Computed values

W(110) (clean surface), N atom (bonded to 3 W of the surface) of reacted NF3 (split into N (on W) and 3 × F (on W)), θ = 0.88 nm⁻² by PBEsol ΔSCF on r2SCAN+rVV10 geometries (remark: not checked against measurements; other products may be lower) → core-level N 1s binding-energy shift (relative to N bonded to 3 F in gaseous NF3, after adding the adsorbate-free surface's work function) -12.63 eV
amorphous SiO2 with 4.1 OH groups/nm², N atom (in C8H18MoN2; bonded to C and Mo; one of 2 alike) of the adsorbed product of the step O-H* + O-Mo(NtBu)2(NMe2)* → (O)2Mo(NtBu)2* + HNMe2 (earlier: Mo(NtBu)2(NMe2)2 binds at O-H and loses NMe2 as HNMe2), θ = 0.69 nm⁻² by r2SCAN ΔSCF on r2SCAN+rVV10 geometries (remark: not checked against measurements; one small patch, and a learned potential made the glass; the surface is metastable, as it has a lower form; the product may have lower forms) → core-level N 1s binding-energy shift (relative to N bonded to C and Mo in gaseous Mo(NtBu)2(NMe2)2) 1.11 eV, initial-state part of the N 1s shift (relative to N bonded to C and Mo in gaseous Mo(NtBu)2(NMe2)2) 1.53 eV, final-state (screening) part of the N 1s shift (relative to N bonded to C and Mo in gaseous Mo(NtBu)2(NMe2)2) -0.42 eV
Ru(0001) slab with an ordered (2×2) overlayer of O adatoms in threefold hcp positions (¼ monolayer), N atom (bonded to N, and to Ru of the surface) of intact adsorbed N2, θ = 0.99 nm⁻² by RPBE ΔSCF on r2SCAN+rVV10 geometries (remark: not checked against measurements) → core-level N 1s binding-energy shift (relative to N bonded to N in gaseous N2, after adding the adsorbate-free surface's work function) -4.57 eV
SiO2/Si3N4 (model 2), N atom (bonded to 3 Si at 1.71 to 1.73 Å; 1.7 Å from the defect's centre; 6.2 Å into the amorphous Si3N4 from the interface) at a Si dangling bond (backed by three N) (charge -1; 5.4 Å into the amorphous Si3N4 from the interface) in a stack by HSE06 ΔSCF (remark: atoms' shifts narrowly missed their lab check; one small model of the interface; the defect has rebonded away from its first site; not converged with the cell's size) → core-level N 1s binding-energy shift (relative to the mean line inside the amorphous Si3N4 without the defect) -0.60 eV